We ran r2SCAN on HSE06 geometries on a Rh dopant on an In site in cubic indium sesquioxide (charge +1, spin 1/2, on the In site with 6 O at a mean 2.18 Å, about Ci symmetry, nucleus: O with 1 Rh at 2.00 Å and 3 In at 2.21 to 2.28 Å, 2.0 Å from the atom with the most spin, mean of 2 alike) (remark: in a test radical the isotropic part was over 25% off the all-electron value) and found that its ¹⁷O A_iso is -5.54 MHz and its anisotropic ¹⁷O hyperfine coupling constant b (A∥ = a + 2b) is -7.22 MHz.

We ran RPBE on rescaled r2SCAN geometries on phosphorus trapped by the aluminum vacancy in PtAl2 (platinum dialuminide) (Fm-3m, No. 225) (P next to 4 Pt and 6 Al, including the vacancy's formation, P taken from PH3 with release of H2, removed Al referred to the pure element) (remark: not checked against measurements) and found that its dissolution energy neglecting zero-point vibrations is 1.01 eV and its energy of dissolution (r2SCAN ZPVE included) is 0.83 eV.

When SiH3Cl on CoSi(100) (Co/Si termination) precovered by N,N′-diisopropylacetamidinate at 1.3 per nm² (1.56 nm² cell, iPr-amd: N,N'-diisopropylacetamidinate) is calculated with rev-vdW-DF2 (remark: this method missed its lab check on clean surfaces; it may split as it lands), the surface binding energy of the adsorbate, Eb (negative if bound) is -1.68 eV.

We ran PBE0-D3(BJ)//ωB97X-D3(BJ) on the gas-phase dissociative electron attachment e⁻ + Mn(OH)(acac) → Mn(acac) + OH⁻ (acac: acetylacetonato) (remark: not checked against measurements) and found that its thermochemical threshold Eth(0 K) is 2.65 eV.

When gaseous Sn(OH)(iPr-amd) (name: (N,N'-diisopropylacetamidinato)(hydroxo)tin) is calculated with ωB97M-V without VV10//ωB97X-D3(BJ), the dipole moment is 4.67 D.

When the added Zr atom (originally bonded to 6 F) carrying 1 dmae (the surface has 1 F fewer; dmae = 2-dimethylaminoethoxide) on β-ZrF4(100) with one added ZrF4 unit (1.54 nm² cell) is calculated with r2SCAN+rVV10, the net Bader charge on the Zr atom is 2.76 e, the combined Bader charge of the ligands is -0.46 e, the Δz(Zr), outward positive is 0.28 Å, the minimum bond length of the Zr atom to the surface is 2.05 Å and the residual coordination number of the Zr atom to the surface is 2.

We ran r2SCAN ΔSCF on r2SCAN+rVV10 geometries on an O atom (in C5H2F5O2; bonded to C, and to Al of the surface; accepting an H bond from O) of reacted hexafluoroacetylacetone (enol) (split into C5H2F5O2 (on Al and N) and F (on Al)) on bare AlN(10-10) (coverage 1.08 per nm²) (remark: not checked against measurements; other products may be lower) and found that its core-level O 1s binding-energy shift relative to O bonded to C in gaseous Hhfac is -2.05 eV, its initial-state part of the O 1s shift (relative to O bonded to C in gaseous Hhfac) is -0.88 eV and its final-state part of the O 1s core-level shift relative to O bonded to C in gas-phase Hhfac is -1.17 eV.

We ran r2SCAN+rVV10 on the ligand transfer F* + GaCl3 → Cl* + GaFCl2, which hands Cl to a top Al atom (originally bonded to 3 O and 3 F) on surface-fluorinated α-Al2O3(0001), 15.3 F nm⁻² (1.37 nm² cell) (remark: not checked against measurements) and found that its adsorption energy E_ads prior to reaction, with negative values for exothermic adsorption is -0.39 eV and its reaction energy from the separated reactants to the separated products, in the surface's lowest form found is 1.50 eV.